Q: What does transition-state theory on optB88-vdW//r²SCAN+rVV10 give for the reaction HfCl4 → HfCl3* + Cl* at a full inhibitor layer of benzotriazole (bound by benzotriazole → C6H5N3*; 2.0 per nm²), less one molecule per cell, on bare W(110) slab (10 Pa gas pressure, 1.48 nm² cell) (remark: not checked against measurements; with estimated vibrations)?
A: The Arrhenius activation energy of the reaction from the adsorbed state (250 °C) is 0.50 eV, the log10 of the rate constant of the reaction from the adsorbed state in s⁻¹ (250 °C) is 8.3, the log10 of the reverse rate constant in s⁻¹ (250 °C) is 12.6 and the log10 of the forward rate per site in s⁻¹, ignoring the reverse reaction (250 °C) is 4.1.